In experiments on CuFeO2 (R-3m), the ordered moment is 4.4 μB (delafosite, for Fe). delafossite CuFeO2 in R-3m was studied in revPBE+D3, where its spin moment of Fe equals 3.60 μB.